compound, symmetry, case, functional, remark, result
ordered BaMg2Sn1.5Ge0.5, #21, "Au incorporated on the Mg sublattice (site 3 of 3), 1-in-12 replacement", SOGGA11, -, density of states within about 0.4 eV of the Fermi energy 0.335 states/eV per atom
Ti9NbZn2, #123, "Mg incorporated on the Ti sublattice (site 2 of 4), 1-in-18 replacement", r²SCAN+SOC, doubtful: it includes the strain energy of another functional's geometry, substitution energy 0.58 eV